DFT results

PBEsol + Kubo-Greenwood predicts that random substitution of titanium by silicon in titanium monosilicide (Pnma) (12.0 per 100 lattice sites, or 24% of the Ti sites, atoms at rest, averaged over directions) (remark: not checked against measurements; may be somewhat high, as the method gives the perfect crystal a resistivity too; the host has few or slow carriers, so it may be off severalfold; the lattice partly rebuilt itself on relaxing) has a residual resistivity ρ0 of 168 micro-ohm cm and a ratio of residual resistivity ρ0 to defect content of 14 μΩ cm per % of sites. PBEsol + Kubo-Greenwood predicts that the amorphous phase of Ru80C20 (melt-quenched, atoms at rest) (remark: the same calculation in r2SCAN missed its lab check on glasses; not fully relaxed; a learned potential made the glass) has a residual resistivity of 96.8 micro-ohm cm. r²SCAN + Kubo-Greenwood on PBEsol geometries predicts that random substitution of silicon by ruthenium in ruthenium monosilicide (Pm-3m) (6.1 per 100 lattice sites, or 12% of the Si sites, atoms at rest, averaged over directions) (remark: not checked against measurements) has a residual resistivity ρ0 of 176 micro-ohm cm and a ratio of residual resistivity ρ0 to defect content of 29 μΩ cm per % of sites. PBEsol + Kubo-Greenwood gives random substitution of tantalum by copper in ditantalum nitride (P-3m1) (3.0 per 100 lattice sites, or 5% of the Ta sites, atoms at rest, averaged over directions) (remark: not checked against measurements) a residual resistivity ρ0 of 52.5 micro-ohm cm and a ratio of residual resistivity ρ0 to defect content of 17 μΩ cm per % of sites. r²SCAN + Kubo-Greenwood on PBEsol geometries gives random substitution of osmium by aluminum in Os2Al3 (I4/mmm) (6.0 per 100 lattice sites, or 15% of the Os sites, atoms at rest, averaged over directions) (remark: not checked against measurements; spin-orbit coupling, which is left out, would probably raise it) a residual resistivity ρ0 of 236 micro-ohm cm and a ratio of residual resistivity ρ0 to defect content of 39 μΩ cm per % of sites. r²SCAN + Kubo-Greenwood on PBEsol geometries gives carbon atoms inserted at random interstitial positions in cobalt disilicide (Fm-3m) (12.1 per 100 lattice sites, begun on the site that a DFT search chose, atoms at rest, averaged over directions) (remark: not checked against measurements; the interstitials may not be on their most stable site; another site could change it twofold or more; the lattice partly rebuilt itself on relaxing; some light atoms bonded to each other; not fully relaxed) a residual resistivity ρ0 of 150 micro-ohm cm and a ratio of residual resistivity ρ0 to defect content of 12 μΩ cm per % of sites. PBEsol + Kubo-Greenwood predicts that randomly placed Si atoms on Ru sites in Ru (P63/mmc) (3.1 per 100 lattice sites, atoms at rest, averaged over directions) (remark: not checked against measurements) has a residual resistivity ρ0 of 23.0 micro-ohm cm and a ratio of residual resistivity ρ0 to defect content of 7.4 μΩ cm per % of sites. r²SCAN + Kubo-Greenwood on PBEsol geometries predicts that oxygen atoms inserted at random interstitial positions in tungsten disilicide (I4/mmm) (3.2 per 100 lattice sites, atoms at rest, averaged over directions) (remark: not checked against measurements; over 15% unsure, as the sampled cells differ; the extrapolation to zero broadening is over 20% unsure; the cells have too few levels near the Fermi level for a sure extrapolation; the host has few or slow carriers, so it may be off severalfold) has a residual resistivity ρ0 of 122 micro-ohm cm and a ratio of residual resistivity ρ0 to defect content of 38 μΩ cm per % of sites. PBEsol + Kubo-Greenwood gives randomly placed interstitial C atoms in NiAl (Pm-3m) (2.8 per 100 lattice sites, begun on the site that a DFT search chose, atoms at rest, averaged over directions) (remark: not checked against measurements; the interstitials may not be on their most stable site; another site could change it twofold or more; many interstitials left their starting site) a residual resistivity ρ0 of 28.5 micro-ohm cm and a ratio of residual resistivity ρ0 to defect content of 10 μΩ cm per % of sites. r²SCAN + Kubo-Greenwood on PBEsol geometries gives the amorphous phase of W65C35 (melt-quenched, atoms at rest) (remark: this method missed its lab check on glasses; some light atoms bonded to each other; a learned potential made the glass) a residual resistivity of 154 micro-ohm cm. r²SCAN + Kubo-Greenwood on PBEsol geometries gives random substitution of iridium by silicon in iridium monosilicide (Pnma) (3.0 per 100 lattice sites, or 6% of the Ir sites, atoms at rest, averaged over directions) (remark: not checked against measurements; part may come from the host's own distortion; a cell changed shape, which a film might not allow) a residual resistivity ρ0 of 141 micro-ohm cm and a ratio of residual resistivity ρ0 to defect content of 47 μΩ cm per % of sites. r²SCAN + Kubo-Greenwood on PBEsol geometries predicts that random substitution of nitrogen by chlorine in hafnium nitride (Fm-3m) (5.8 per 100 lattice sites, or 12% of the N sites, atoms at rest, averaged over directions) (remark: not checked against measurements) has a residual resistivity ρ0 of 35.1 micro-ohm cm and a ratio of residual resistivity ρ0 to defect content of 6.1 μΩ cm per % of sites. r²SCAN + Kubo-Greenwood on PBEsol geometries predicts that random substitution of tantalum by silicon in tantalum nitride (Fm-3m) (12.0 per 100 lattice sites, or 24% of the Ta sites, atoms at rest, averaged over directions) (remark: not checked against measurements; the perfect host distorts too; part may come from the host's own distortion; many defects may have changed form on relaxing) has a residual resistivity ρ0 of 233 micro-ohm cm and a ratio of residual resistivity ρ0 to defect content of 19 μΩ cm per % of sites. LDA + Kubo-Greenwood on PBEsol geometries predicts that Al lattice sites left vacant at random in titanium aluminide (P4/mmm) (5.9 per 100 lattice sites, or 12% of the Al sites, atoms at rest, averaged over directions) (remark: not checked against measurements) has a residual resistivity ρ0 of 41.9 micro-ohm cm and a ratio of residual resistivity ρ0 to defect content of 7.1 μΩ cm per % of sites. PBEsol + Kubo-Greenwood predicts that random substitution of nickel by silicon in dinickel silicide (Pnma) (12.0 per 100 lattice sites, or 18% of the Ni sites, atoms at rest, averaged over directions) (remark: not checked against measurements; many defects may have changed form on relaxing; a cell changed shape, which a film might not allow) has a residual resistivity ρ0 of 88.3 micro-ohm cm and a ratio of residual resistivity ρ0 to defect content of 7.4 μΩ cm per % of sites. r²SCAN + Kubo-Greenwood on PBEsol geometries gives random substitution of titanium by aluminum in titanium nitride (Fm-3m) (2.9 per 100 lattice sites, or 6% of the Ti sites, atoms at rest, averaged over directions) (remark: not checked against measurements) a residual resistivity ρ0 of 12.8 micro-ohm cm and a ratio of residual resistivity ρ0 to defect content of 4.4 μΩ cm per % of sites.